First-principles data

Within PBE, a neutral missing Mg atom in MgCd2SeTe2 (P3m1, No. 156) (24-atom supercell, referenced to the pure elements) is found to have a formation energy E_f of 3.86 eV.
Within PBEsol, the (110) face of vacancy-ordered double perovskite cesium hexabromoplatinate(IV) (Fm-3m, No. 225) (film thickness 7.5 Å) is found to have a VBM depth below vacuum of 6.38 eV.
The (111) surface of IrSi2 (Fm-3m) (6.6 Å film) was studied in r²SCAN, where its surface energy σ equals 1.06 J/m².
Within PBEsol, GeSi5N8 (I-4, No. 82) is found to have a theoretical maximum bandgap in the neighbourhood of the Fermi energy of 3.567 eV and a theoretical occupied-unoccupied gap of 3.567 eV.
ZrTaSiGe (Pmmm, No. 47) was studied in WC (remark: doubtful: it includes the strain energy of another functional's geometry), where its mixing enthalpy with respect to Pmmm Zr2SiGe and Pmmm Ta2SiGe equals 23.11 meV/atom.
A nanosheet of CuGaI4 (C2/m, No. 12) (2L) was studied in PBE+D3(BJ), where its work function Φ equals 4.98 eV.
The (11-20) surface of Si3Ge2Sn (P3m1) (6.1 Å film, hydrogen-capped) was studied in PBE, where its surface energy referenced to the bulk and molecular H2 equals 0.158 J/m².
Within LDA, the (010) surface of ZrTi5N6 (C2/m) (9.2 Å film) is found to have a work function Φ of 3.58 eV.